ordered Si0.75Ge0.25O2 in P3m1 by r2SCAN+D3(BJ) (remark: doubtful: the cell and its end members may not have kept one structure) → ΔH_mix relative to SiO2 (P63/mmc) and GeO2 (P63/mmc) 11.29 meV atom⁻¹